r2SCAN+rVV10 predicts that TlBSe3 (Cc) has a net magnetization of 0.00 μB/atom.